Within PBEsol, the (11-20) surface of MgZnO2 (R-3m) (9.0 Å film) is found to have a surface energy γ of 1.89 J/m^2. Within r2SCAN, SnSi2O6 (C2) is found to have an atomic volume of 14.0 Å3/atom.